Simulation summary

Li2NbBiO6 in R3, Mo substituting for Nb, 1 in 4; PBE (remark: doubtful: the moment doesn't fit the electron count, so bands are partly filled on this k-mesh); total spin magnetic moment of the cell: 0.554 μ_B; maximum local spin moment: 0.033 μ_B
Hf3ZrS5Se3 in Pm, Cl substituting for S (site 3 of 5), 1 in 10; PBE+D3(BJ) (remark: doubtful); total spin magnetic moment of the cell: 0.322 μ_B; maximum local spin moment: 0.065 μ_B
rhombohedral barium titanium oxide in R3m, neutral barium vacancy (V_Ba), 35-site supercell; PBE; total spin magnetic moment of the cell: 2 μ_B; maximum local spin moment: 0.125 μ_B
GeSSe, neutral sulfur vacancy (V_S) in a sheet, 36-site supercell; PBE (remark: doubtful); total spin magnetic moment of the cell: 0.399 μ_B; maximum local spin moment: 0.008 μ_B
Al2O3 in R-3, Zn substituting for Al (site 1 of 3), 1 in 16; LDA; total spin magnetic moment of the cell: 0.999 μ_B; maximum local spin moment: 0.147 μ_B
trigonal CdHgS3Zn in P3m1, neutral zinc vacancy (V_Zn) (site 1 of 2), 36-site supercell; PBE (remark: doubtful: the moment doesn't fit the electron count, so bands are partly filled on this k-mesh); total spin magnetic moment of the cell: 1.546 μ_B; maximum local spin moment: 0.187 μ_B
hexagonal Ga2InN3 in P63mc, neutral gallium vacancy (V_Ga) (site 1 of 2), 36-site supercell; PBE (remark: doubtful: the moment doesn't fit the electron count, so bands are partly filled on this k-mesh); total spin magnetic moment of the cell: 2.747 μ_B; maximum local spin moment: 0.475 μ_B
CaCu5-type Ni5Y, yttrium-site strontium (Sr_Y), site fraction 1/6; r2SCAN (remark: doubtful); total spin magnetic moment of the cell: 11.27 μ_B
monoclinic AlGaN3Y in Cm, aluminum-site zinc (Zn_Al), site fraction 1/6; PBE (remark: doubtful: the moment doesn't fit the electron count, so bands are partly filled on this k-mesh); total spin magnetic moment of the cell: 0.886 μ_B; maximum local spin moment: 0.174 μ_B
elpasolite cesium sodium yttrium fluoride in Fm-3m, fluorine-site sulfur (S_F), dopant: S, 16.7%; r2SCAN; total spin magnetic moment of the cell: 1 μ_B; maximum local spin moment: 0.551 μ_B
trigonal S8Sn2TiZr in P3m1, tin-site indium (In_Sn) (site 2 of 2), site fraction 1/6; LDA (remark: doubtful: the moment doesn't fit the electron count, so bands are partly filled on this k-mesh); total spin magnetic moment of the cell: 0.783 μ_B; maximum local spin moment: 0.107 μ_B
trigonal ordered Ge0.25Si0.75 in P3m1, silicon-site arsenic (As_Si) (site 8 of 9), site fraction 1/36; HSEsol (remark: doubtful); total spin magnetic moment of the cell: 0.500 μ_B; maximum local spin moment: 0.005 μ_B
trigonal ordered MoSe1.5Te0.5 in P3m1, molybdenum-site aluminum (Al_Mo) (next to 6 Se), site fraction 1/8; LDA (remark: doubtful); total spin magnetic moment of the cell: 0.000 μ_B; maximum local spin moment: 0.000 μ_B
trigonal CdMg3O6Zn2 in P3m1, oxygen-site nitrogen (N_O) (site 2 of 6), dopant: N, 16.7%; PW91 (remark: doubtful: the moment doesn't fit the electron count, so bands are partly filled on this k-mesh); total spin magnetic moment of the cell: 0.780 μ_B; maximum local spin moment: 0.476 μ_B
BaSr2Ti3O9 in P-3m1, Sb substituting for Ti (site 1 of 2), 1 in 9; r2SCAN; total spin magnetic moment of the cell: 0.984 μ_B; maximum local spin moment: 0.110 μ_B
MnS in R-3m, Cu substituting for Mn, 1 in 14; RPBE; total spin magnetic moment of the cell: 4 μ_B; maximum local spin moment: 4.085 μ_B